DFT results

Compound; Symmetry; Theory; Heat of formation [eV per atom]
Rb₂SbSiF₉; R3m; DFT-r2SCAN; -3.09
InLiTeI₂; Pmmn; r2SCAN+rVV10; -0.78